Simulation summary

According to HISS, niobium digermanide in No. 139 (+1.5% isotropic strain within the (001) plane) has a density of states within about 0.2 eV of the Fermi level of 0.244 states/eV per atom, a mean Fermi velocity of 8.958 10⁵ m/s, an energy relative to the unstrained cell of 8.519 meV/atom and a mean in-plane stress, positive in tension of 5.646 GPa.
At the LDA level, ZrPdAuIn in No. 216 (-2% isotropic strain within the (111) plane) shows a density of states within about 0.2 eV of the Fermi level of 0.446 states/eV per atom and a mean Fermi velocity of 5.760 10⁵ m/s.
According to PBEsol, Sr2CoGe in No. 160 (uniaxial ε_[0001] = +2%, ε_⊥ = 0) has a density of states within about 0.2 eV of the Fermi level of 1.022 states/eV per atom.
At the PBEsol level, V2Pt3 in No. 71 ((100)-plane biaxial strain: +3%, cell clamped out of plane) shows a density of states within about 0.2 eV of the Fermi level of 0.856 states/eV per atom, an energy relative to the unstrained cell of 46.56 meV/atom and a mean in-plane stress, positive in tension of 16.51 GPa.
According to r2SCAN, BaAuSn3 in I4mm (-1% biaxial strain in the (001) plane) has a density of states within about 0.2 eV of the Fermi level of 0.221 states/eV per atom, an energy relative to the unstrained cell of 1.484 meV/atom and a mean in-plane stress, positive in tension of -0.835 GPa.
At the PBEsol level, AlBiS in No. 36 (-3% isotropic strain within the (001) plane) shows a density of states within about 0.2 eV of the Fermi level of 0.134 states/eV per atom and a mean in-plane stress, positive in tension of -3.201 GPa.
At the vdW-DF-C09 level, Ca8Co in No. 225 (+1.5% uniaxial strain parallel to [110]) (remark: doubtful) shows a density of states within about 0.2 eV of the Fermi level of 0.684 states/eV per atom.
According to r2SCAN, ordered W0.25Mo0.75N in No. 12 (uniaxial ε_[001] = +2%, ε_⊥ = 0) has a density of states within about 0.2 eV of the Fermi level of 0.409 states/eV per atom, an energy relative to the unstrained cell of 6.725 meV/atom and a uniaxial stress, positive in tension of 10.91 GPa.
According to MS1, ordered Ta0.5Nb0.5W0.5Mo0.5 in No. 216 (+2.25% uniaxial strain parallel to [001]) has a density of states within about 0.2 eV of the Fermi level of 0.602 states/eV per atom, a mean Fermi velocity of 7.827 10⁵ m/s, an energy relative to the unstrained cell of 6.302 meV/atom and a uniaxial stress, positive in tension of 5.820 GPa.
At the LDA (VWN) level, Fe2CoNi in No. 123 ((110)-plane biaxial strain: -4.5%, cell clamped out of plane) shows a density of states within about 0.2 eV of the Fermi level of 1.209 states/eV per atom, a mean Fermi velocity of 2.312 10⁵ m/s, a spin polarisation near the Fermi level of -55.45 % and a largest spin moment on one atom of 2.459 μB.
According to PBEsol, Nb2CrB6 in No. 191 has a density of states within about 0.2 eV of the Fermi level of 0.336 states/eV per atom, a spin polarisation near the Fermi level of -2.93 %, a largest spin moment on one atom of 1.504 μB, a magnetocrystalline anisotropy (positive for an easy axis) of 0.004 meV/atom, a magnetocrystalline anisotropy per volume (positive for an easy axis) of 0.078 MJ/m³ and an orbital moment of the most magnetic element of -0.002 μB.
According to SCAN, NbMo2S3Se3 in No. 156 has a density of states within about 0.2 eV of the Fermi level of 0.297 states/eV per atom.
At the TPSS level, Mo4CoRh in No. 216 (in the Cr4CoRh lattice) shows a density of states within about 0.2 eV of the Fermi level of 0.654 states/eV per atom.
At the PBEsol+SOC level, Hf2FeIn in No. 123 shows a density of states within about 0.2 eV of the Fermi level of 0.942 states/eV per atom and a largest spin moment on one atom of 0.001 μB.
According to r2SCAN, Cr3Co in No. 223 has a density of states within about 0.2 eV of the Fermi level of 0.872 states/eV per atom, a spin polarisation near the Fermi level of 2.94 % and a largest spin moment on one atom of 1.420 μB.
At the PBEsol level, HfTa2VC3 in No. 160 (-2% isotropic strain within the (0001) plane) shows a density of states within about 0.2 eV of the Fermi level of 0.684 states/eV per atom, an energy relative to the unstrained cell of 13.75 meV/atom and a mean in-plane stress, positive in tension of -9.860 GPa.
According to r2SCAN+D3(BJ), Nb2CS2 in R-3m (-0.8% uniaxial strain along [11-20]) has a density of states within about 0.2 eV of the Fermi level of 0.304 states/eV per atom, an energy relative to the unstrained cell of 0.827 meV/atom and a uniaxial stress, positive in tension of -2.145 GPa.
According to HSE06, Mo3Ag in No. 223 has a density of states within about 0.2 eV of the Fermi level of 0.574 states/eV per atom.
According to OFR2, CrFeIr2 in P2/m (remark: doubtful) has a density of states within about 0.2 eV of the Fermi level of 0.874 states/eV per atom, a spin polarisation near the Fermi level of 4.44 % and a largest spin moment on one atom of 2.141 μB.
At the r2SCAN level, TiTaNiGe5 in P4/mmm shows a density of states within about 0.2 eV of the Fermi level of 0.537 states/eV per atom.
At the PBEsol level, Ag3Au3O4 in No. 166 (+2.4% uniaxial strain parallel to [0001]) shows a density of states within about 0.2 eV of the Fermi level of 0.709 states/eV per atom, an energy relative to the unstrained cell of 1.422 meV/atom and a uniaxial stress, positive in tension of 1.301 GPa.
At the rMS-RPBEl level, NbIr2Co in No. 63 shows a density of states within about 0.2 eV of the Fermi level of 0.510 states/eV per atom.
At the PBEsol level, Co2AgGe4 in No. 166 shows a density of states within about 0.2 eV of the Fermi level of 0.455 states/eV per atom, a shear modulus (Hill average) of 45.86 GPa, a Young's modulus (Hill average) of 122.0 GPa, an elastic constant C11 of 176.7 GPa, an elastic constant C12 of 102.4 GPa and an elastic constant C13 of 70.82 GPa.
At the r2SCAN level, Sc3Ir2Zn in P4/mmm shows a density of states within about 0.2 eV of the Fermi level of 0.308 states/eV per atom, a shear modulus (Hill average) of 72.52 GPa, a Young's modulus (Hill average) of 183.7 GPa, an elastic constant C11 of 231.7 GPa, an elastic constant C12 of 83.48 GPa and an elastic constant C13 of 92.91 GPa.
According to PBEsol, Sc5RhCu4 in No. 123 has a density of states within about 0.2 eV of the Fermi level of 0.651 states/eV per atom.
At the r2SCAN level, IrMn3Ag2 in Pm (-2% biaxial strain in the (001) plane) shows a density of states within about 0.2 eV of the Fermi level of 0.521 states/eV per atom, a spin polarisation near the Fermi level of -24.39 %, a largest spin moment on one atom of 4.218 μB, an energy relative to the unstrained cell of 5.221 meV/atom and a mean in-plane stress, positive in tension of -2.314 GPa.
According to r2SCAN, CoAu2Ni2 in I4mm has a density of states within about 0.2 eV of the Fermi level of 0.871 states/eV per atom, a spin polarisation near the Fermi level of -63.41 % and a largest spin moment on one atom of 2.013 μB.
According to r2SCAN+SOC, Ga2AlN2As in No. 156 (in the Ga2AlN2P lattice) has a density of states within about 0.2 eV of the Fermi level of 0.128 states/eV per atom.
According to LDA, Pt3Ag2Cu2 in No. 107 has a density of states within about 0.2 eV of the Fermi level of 0.684 states/eV per atom.
At the HISS level, RuPd4IrSi3 in No. 38 shows a density of states within about 0.2 eV of the Fermi level of 0.338 states/eV per atom.
According to r2SCAN+D3(BJ), 1T-niobium diselenide in No. 164 (+1.2% uniaxial strain parallel to [1-100]) has a density of states within about 0.2 eV of the Fermi level of 0.609 states/eV per atom, a mean Fermi velocity of 4.490 10⁵ m/s, an energy relative to the unstrained cell of 1.177 meV/atom and a uniaxial stress, positive in tension of 1.427 GPa.
According to HSE06, PtCu4Ni2 in No. 2 has a density of states within about 0.2 eV of the Fermi level of 0.371 states/eV per atom.